DFT results

[r²SCAN+rVV10//rev-vdW-DF2] CH3OH + Cl → CH3O + HCl reaction with all species adsorbed on Mo(111) (remark: the same calculation in rev-vdW-DF2 missed its lab check; freeing the products takes more than this barrier; a lower minimum lies just before the saddle; no saddle was found on the path; a reactant or product has no intact minimum): activation energy along the proposed path, from separately adsorbed reactants = 1.53 eV